Compound & Space group & Method & Remark & Mixing energy relative to Sn$_3$SiO$_8$ and Sn$_3$SiSe$_8$ in the C222 structure [meV/atom] \\
\hline
Sn$_3$SiSe$_6$O$_2$ & C222 & GGA-PBEsol & doubtful: the cell and its end members may not have kept one structure & 71.22 \\